Simulation summary

hybrid DFT (HSE06) gives a defect pair of an O-on-N substitution and a N vacancy in GaN (charge +1, spin 1/2, about Cs symmetry, nucleus: Ga with 2 N at 1.96 Å and 1 O at 2.10 Å, with the most spin) (remark: the isotropic part lacks core polarization) an isotropic ⁶⁹Ga hyperfine coupling a of 1791 MHz and an axial ⁶⁹Ga hyperfine coupling b (A∥ = a + 2b) of 41.5 MHz.

r2SCAN on HSE06 geometries predicts that Cl on O's site next to Zn on Ga's site in beta-Ga2O3 (space group C2/m) (charge +1, spin 1/2, on the Ga site with 4 O at a mean 1.84 Å and the O site with 3 Ga at a mean 1.91 Å, about C1 symmetry, nucleus: Ga with 4 O at 1.82 to 1.88 Å, 3.12 Å from the atom with the most spin) (remark: the isotropic part lacks core polarization; in a test radical the isotropic part was over 25% off the all-electron value) has an isotropic ⁶⁹Ga hyperfine coupling a of -37.2 MHz and an axial ⁶⁹Ga hyperfine coupling b (A∥ = a + 2b) of 0.90 MHz.

hybrid DFT (HSE06) gives a defect pair of a C-on-As substitution and an As vacancy in GaAs (charge -1, spin 1/2, about C1 symmetry, nucleus: Ga with 3 As at 2.50 to 2.65 Å and 1 Ga at 2.84 Å, 3.51 Å from the atom with the most spin) (remark: this charge is never the stable one; the isotropic part lacks core polarization) an isotropic ⁶⁹Ga hyperfine coupling a of 205 MHz and an axial ⁶⁹Ga hyperfine coupling b (A∥ = a + 2b) of 9.32 MHz.